{"formula": "ZnBe2V2O8", "sg": "P-3", "xc": "hybrid DFT (HSE06)", "theoretical band gap [eV]": 4.81}
{"formula": "Zr2Co2SnTe", "sg": "P-4m2", "xc": "hybrid DFT (HSE06)", "theoretical band gap [eV]": 1.40}
{"formula": "KTlBaZn2Si2Te8", "sg": "P222", "xc": "hybrid DFT (HSE06)", "theoretical band gap [eV]": 1.75}
{"formula": "Be3Hf2O7", "sg": "P-421m", "xc": "DFT (r2SCAN)", "theoretical band gap [eV]": 4.44}
{"formula": "Sc4TiTaMo4C10", "sg": "P-3m1", "xc": "DFT (r2SCAN)", "theoretical band gap [eV]": 0.00}
{"formula": "Y3O4F", "sg": "C2/c", "xc": "hybrid DFT (HSE06)", "theoretical band gap [eV]": 4.01}
{"formula": "LiMo2O3(OH)", "sg": "Cm", "xc": "r2SCAN+U", "theoretical band gap [eV]": 3.32}
{"formula": "YScNi2Sb2", "sg": "P-4m2", "xc": "hybrid DFT (HSE06)", "theoretical band gap [eV]": 0.39}